DFT results

| formula | space group | system | method | surface formation energy [J/m^2] |
|---|---|---|---|---|
| MoW | No. 38 | (010) surface, 8.9 Å slab | GGA-PBEsol | 3.36 |